RPBE gives L12 Cu₃Au [Pm-3m] a shear modulus (isotropic average) of 40.9 GPa, an orientation-averaged Young's modulus of 111 GPa, a ν (polycrystalline) of 0.352, a stiffness matrix element C11 of 156 GPa, a stiffness matrix element C12 of 109 GPa and a stiffness matrix element C13 of 109 GPa. Experimentally, it has a C11 of 190.7 GPa (single crystal) and a C12 of 138.3 GPa (single crystal). Experimentally, Cu3Au (fcc, Fm-3m) has a Young's modulus of 114.74 GPa (polycrystal).